tetragonal germanium phosphide (110) (I4mm), thickness t = 7.5 Å; DFT-r2SCAN; DOS near EF (about ±0.2 eV) 0.380 states/eV per atom
intermetallic Mg5La2Sc (100) (I4/mmm), thickness t = 12.5 Å; DFT-PBEsol (remark: doubtful: the cell's symmetry or starting geometry may have kept it from a lower structure); DOS near EF (about ±0.2 eV) 1.031 states/eV per atom
barium ruthenium iridium germanide (BaRuIrGe2) (I-4m2), (100) facet, thickness t = 17.1 Å; DFT-PBEsol; DOS near EF (about ±0.2 eV) 0.522 states/eV per atom
intermetallic Ba4Zn2In (R-3m); DFT-PBEsol; DOS near EF (about ±0.2 eV) 0.925 states/eV per atom